Simulation summary

| compound | system | theory | remark | lowest deposition temperature within the ALD window, scanned from 50 to 400 °C [°C] | upper bound of the ALD temperature window, 50–400 °C scan [°C] |
|---|---|---|---|---|---|
| thermal ALD of Ru on Ru(10-11) from RuO4, then NH3 | doses: 10 Pa for 2 s then 100 Pa for 10 s, with 5 s purges | a mean-field microkinetic model on optB88-vdW//rev-vdW-DF2 (worse than guessing on published processes) | this model missed its lab check | 275 | 400 |